With r²SCAN+rVV10, we obtain for Pt(MeCp)Me3 adsorbed on fluorinated rutile TiO2(110), with 5.2 terminal F and 5.2 bridging F per nm² (coverage 0.87 per nm², intact) (remark: the gap nearly closes, so it's sensitive to the cell and method; the surface is metastable, as it has a lower form) a minimum non-bonding separation of adsorbate H from surface F of 2.33 angstrom, a maximum adsorption-induced Pt–C bond length change of -0.032 angstrom and a largest change in C-C bond length on adsorption of 0.023 angstrom.